Calculated properties

compound  space group  system  method  remark  result
NbSnS3Se  P3m1, No. 156  lead substitutional on tin (next to 6 S), 1 in every 6 substituted  r2SCAN+D3(BJ)  -  lattice parameter a 3.571 Å; unit-cell edge length c 23.90 Å; average distance from the dopant site to its 6 nearest neighbors 2.628 Å; per-atom volume change ΔV/V0 0.540 %
Sc6Sn2Si  P-62m, No. 189  (10-10) surface plane, slab thickness = 19.9 Å  DFT-HSE06  -  work function 3.61 eV
NaRhSe2  R-3m  Cr substituting for Rh, 1 in 7  DFT-r2SCAN  -  calculated largest gap near EF 0.940 eV; calculated HOMO-LUMO energy gap ΔEHL 0.940 eV
Zr6AlAs2  P-62m, No. 189  (10-10) surface plane, slab thickness = 19.0 Å  DFT-HSE06  -  work function 3.32 eV
monoclinic wolframite ScNbO4  -  germanium substitutional on niobium, 1 in every 8 substituted  DFT-r2SCAN  -  net spin magnetisation per cell 1 Bohr magnetons; largest single-site spin moment (m_max) 0.329 Bohr magnetons
A15 V3Sb  Pm-3n  Sn substituting for Sb, 1 in 8  optB88-vdW  doubtful: it includes the strain energy of another functional's geometry  substitution energy E_sub 0.57 eV
TaPd2Zn  -  film, in (110) orientation,, around 8 angstroms thick, outermost palladium swapped out for rhodium  DFT-r2SCAN  -  work function 4.65 eV
Nb2Al  I4/mcm, No. 140  zinc substitutional on aluminum, 1 in every 16 substituted  DFT-r2SCAN  -  lattice parameter a 6.335 Å; unit-cell edge length c 5.185 Å; average distance from the dopant site to its 10 nearest neighbors 2.678 Å; per-atom volume change ΔV/V0 -0.246 %
Cs2UO4  I4/mmm  (100) surface, 6.5 Å film  DFT-HSE06  -  specific surface energy 0.45 J/m^2
Mg2Zn2Al  P4/mbm, No. 127  (100) surface plane, slab thickness = 13.2 Å  DFT-HSE06  doubtful: it includes the strain energy of another functional's geometry  specific surface energy 0.98 J/m^2
rhombohedral Mn5Al8  -  molybdenum substitutional on aluminum (next to 8 Al and 3 Mn), 1 in every 16 substituted  DFT-PBEsol  doubtful  mean density of states in a window of roughly ±0.4 eV centred on EF 0.686 states/eV per atom; spin polarisation in the vicinity of the Fermi level -2.47 %; net spin magnetisation per cell 0.272 Bohr magnetons; largest single-site spin moment (m_max) 1.324 Bohr magnetons
Ag2CdSiTe4  I-42m, No. 121  (100) surface plane, slab thickness = 9.4 Å  DFT-HSE06  -  specific surface energy 0.47 J/m^2
NiMoO4  Cmcm  (110) surface, 9.4 Å film  DFT-r2SCAN  -  ionization energy 5.28 eV
AgCu2BiF8  I-4  neutral Ag-on-Cu antisite (site 2 of 2), 24-atom cell  HSEsol  -  calculated HOMO-LUMO energy gap ΔEHL 0.854 eV; net spin magnetisation per cell 4 Bohr magnetons; largest single-site spin moment (m_max) 0.822 Bohr magnetons
InNbO4  P2/c, No. 13  lead substitutional on niobium, 1 in every 4 substituted  DFT-HSE06  doubtful: it includes the strain energy of another functional's geometry  substitution energy E_sub 10.18 eV
ZrWMoS6  -  neutral molybdenum antisite on the sulfur site (next to 2 Mo and 1 W) in a sheet, periodic cell with 27 atoms  GFN1-xTB (tight binding)  -  calculated largest gap near EF 0.246 eV; calculated HOMO-LUMO energy gap ΔEHL 0.188 eV
CrPd2Au6  C2/m, No. 12  (010) surface plane, slab thickness = 7.9 Å  WC  not the ground state; doubtful: it includes the strain energy of another functional's geometry  specific surface energy 1.66 J/m^2
GeS2  P42/nmc  Cd substituting for Ge, 1 in 8  DFT-PBEsol  doubtful: it includes the strain energy of another functional's geometry  substitution energy E_sub 1.56 eV
AgCd2TlS4  I-42m, No. 121  tellurium substitutional on sulfur, 1 in every 16 substituted  DFT (LDA)  doubtful: it includes the strain energy of another functional's geometry  substitution energy E_sub 0.71 eV
Sc4ZrPd5  P4/mmm, No. 123  (110) surface plane, slab thickness = 9.1 Å  mTASK  -  work function 2.95 eV
BaPt2AsSb  P21/m, No. 11  -  DFT-r2SCAN  -  ΔHf -0.92 eV atom⁻¹
Au  Im-3m, No. 229  -  DFT-PBEsol  -  mean density of states in a window of roughly ±0.4 eV centred on EF 0.275 states/eV per atom; elastic constant C11 167.1 GPa; elastic constant C12 176.9 GPa; elastic constant C44 71.49 GPa
Co2Pt5Ni5  C2/m, No. 12  gallium substitutional on platinum (next to 8 Ni and 4 Pt), 1 in every 15 substituted  DFT-HSE06  doubtful: the cells may be in different spin or electronic states, so their differences needn't come from the stated change  mean density of states in a window of roughly ±0.4 eV centred on EF 0.285 states/eV per atom; spin polarisation in the vicinity of the Fermi level -25.95 %; net spin magnetisation per cell 32.76 Bohr magnetons
Al4PAs3  P3m1, No. 156  -  DFT-r2SCAN  -  ΔHf -0.65 eV atom⁻¹